DFT results

CsRb3Br8 [Cm]; Hartree-Fock (remark: doubtful: it includes the strain energy of another functional's geometry); mixing energy relative to CsBr2 and RbBr2 in the C2/m structure: 1.693 meV per atom